First-principles data

formula  space group  case  theory  result
ZrWGe  Pnma, orthorhombic  neutral Ge vacancy, supercell of 24 atoms  DFT (PBEsol)  electronic density of states near the Fermi level (within about 0.4 eV) 0.477 states/eV per atom
Li₂UN₂  P-3m1, trigonal  N-site C, site fraction 1/18  DFT (PBEsol)  electronic density of states near the Fermi level (within about 0.4 eV) 0.829 states/eV per atom; spin polarization ratio near the Fermi energy 54.11 %; total magnetization of the cell 15.06 μB; maximum local spin moment 1.298 μB
Sr₃Ca₄  I4/mmm, tetragonal  neutral Ca vacancy (next to 8 Ca and 6 Sr), supercell of 35 atoms  r²SCAN+rVV10  electronic density of states near the Fermi level (within about 0.4 eV) 1.311 states/eV per atom
W₃SnS₇Se  P3m1, trigonal  neutral F at an interstitial site, supercell of 36 atoms  hybrid DFT (HSE06)  electronic density of states near the Fermi level (within about 0.4 eV) 0.100 states/eV per atom
Sr₆N₂OF₃  C2/m, monoclinic  -  DFT (PBEsol)  electronic density of states near the Fermi level (within about 0.4 eV) 0.249 states/eV per atom
Ta₁₃Nb₃  Amm2, orthorhombic  -  DFT (r2SCAN)  electronic density of states near the Fermi level (within about 0.4 eV) 1.264 states/eV per atom
AuCu₂GeTe₄  I-42m, tetragonal  Te-site Br, site fraction 1/16  HSEsol  electronic density of states near the Fermi level (within about 0.4 eV) 0.325 states/eV per atom
Pt₂B  P6₃/mmc, hexagonal  Pt-site Pb, site fraction 1/16  HLE17  electronic density of states near the Fermi level (within about 0.4 eV) 0.319 states/eV per atom
MgCu₉Sn₂  C2/m, monoclinic  -  DFT (r2SCAN)  electronic density of states near the Fermi level (within about 0.4 eV) 0.324 states/eV per atom
Ta₂Ru₅Al₃  P-1, triclinic  -  DFT (r2SCAN)  electronic density of states near the Fermi level (within about 0.4 eV) 0.377 states/eV per atom
La₂Zn₄InGa₃  P-4m2, tetragonal  -  r²SCAN+SOC  electronic density of states near the Fermi level (within about 0.4 eV) 0.275 states/eV per atom
TiTaCo₃Cu  R3m, rhombohedral  Ti-site Hf, site fraction 1/4  DFT (r2SCAN)  electronic density of states near the Fermi level (within about 0.4 eV) 1.212 states/eV per atom